With r²SCAN+rVV10, we obtain for a single V adatom on Si(111), with one Cl on each top Si atom (remark: a lower site may have been missed; may depend on the cell and k-mesh) a dTS(ad–Cl), shortest, lowest-barrier hop of 2.40 Å, a Δz from the clean surface's topmost atom, at the saddle point of the hop with the lowest activation energy of -0.54 Å and an adatom spin moment magnitude (Hirshfeld) at the lowest-barrier hopping saddle point of 3.07 μ_B.